{"compound": "monoclinic As1 Bi1 Ge2 Se2", "space_group": "Cm, No. 8", "system": "m/n superlattice, m = 1, n = 1", "method": "rev-vdW-DF2", "density of states within about 0.4 eV of the Fermi level [states/eV per atom]": 0.187}
{"compound": "Sr2Zn2In4SnPb", "space_group": "P4mm", "system": "1 + 1 superlattice", "method": "SCAN", "remark": "doubtful: the k-mesh, or the interpolation on it, may be too coarse", "density of states within about 0.4 eV of the Fermi level [states/eV per atom]": 0.273}
{"compound": "monoclinic S2 Se2 V1 Zn2", "space_group": "C2, No. 5", "system": "m/n superlattice, m = 1, n = 1", "method": "DFT (PBEsol)", "density of states within about 0.4 eV of the Fermi level [states/eV per atom]": 0.317, "spin polarisation near the Fermi level [%]": 90.70, "largest spin moment on one atom [μB]": 1.023}
{"compound": "tetragonal Gd2 O2 Sb1", "space_group": "I4/mmm, No. 139", "method": "SOGGA", "density of states within about 0.4 eV of the Fermi level [states/eV per atom]": 0.147, "spin polarisation near the Fermi level [%]": -6.35, "largest spin moment on one atom [μB]": 6.773}
{"compound": "tetragonal Ga1 Sn2 Zr1", "space_group": "I4/mmm, No. 139", "method": "DFT (r2SCAN)", "density of states within about 0.4 eV of the Fermi level [states/eV per atom]": 0.610}
{"compound": "orthorhombic In8 S2 Se1 Te1", "space_group": "Pmm2, No. 25", "system": "m/n superlattice, m = 2, n = 2", "method": "HSE12s", "remark": "doubtful", "density of states within about 0.4 eV of the Fermi level [states/eV per atom]": 0.224}
{"compound": "orthorhombic ordered Hf0.5Zr0.5Ge2", "space_group": "Amm2, No. 38", "system": "m/n superlattice, m = 1, n = 1", "method": "MS2", "density of states within about 0.4 eV of the Fermi level [states/eV per atom]": 0.296}
{"compound": "CoPd2InSb", "space_group": "P-6m2", "method": "DFT (PBEsol)", "density of states within about 0.4 eV of the Fermi level [states/eV per atom]": 0.713, "spin polarisation near the Fermi level [%]": -5.60}
{"compound": "orthorhombic Ge1 Pt1 Si1 Y1", "space_group": "Amm2, No. 38", "system": "m/n superlattice, m = 1, n = 1", "method": "r²SCAN+rVV10", "density of states within about 0.4 eV of the Fermi level [states/eV per atom]": 0.295}
{"compound": "tetragonal Mo1 Pd2", "space_group": "I4/mmm, No. 139", "method": "SG4", "density of states within about 0.4 eV of the Fermi level [states/eV per atom]": 0.744}
{"compound": "rhombohedral Ba1 Ca2 Cd1 In1 Zn2", "space_group": "R3m, No. 160", "system": "m/n superlattice, m = 1, n = 1", "method": "DFT (r2SCAN)", "density of states within about 0.4 eV of the Fermi level [states/eV per atom]": 0.609}
{"compound": "hexagonal Ag1 Si1 Y1", "space_group": "P6_3/mmc, No. 194", "method": "r²SCAN+SOC", "density of states within about 0.4 eV of the Fermi level [states/eV per atom]": 0.357}
{"compound": "tetragonal Mn2 Ni2 Pt1", "space_group": "P4/m, No. 83", "system": "m/n superlattice, m = 1, n = 1", "method": "DFT (PBEsol)", "density of states within about 0.4 eV of the Fermi level [states/eV per atom]": 0.883, "spin polarisation near the Fermi level [%]": 30.05, "largest spin moment on one atom [μB]": 3.365}
{"compound": "rhombohedral Al2 Ga1 In1 N3 P1", "space_group": "R3m, No. 160", "system": "m/n superlattice, m = 2, n = 2", "method": "DFT (r2SCAN)", "density of states within about 0.4 eV of the Fermi level [states/eV per atom]": 0.087}
{"compound": "monoclinic Hf2 Si4 Ti1 Zr1", "space_group": "Pm, No. 6", "method": "TPSS", "density of states within about 0.4 eV of the Fermi level [states/eV per atom]": 0.326}
{"compound": "tetragonal Ca2 Cd1 Ga6 Li1", "space_group": "P-4m2, No. 115", "system": "m/n superlattice, m = 1, n = 1", "method": "rev-vdW-DF2", "density of states within about 0.4 eV of the Fermi level [states/eV per atom]": 0.314}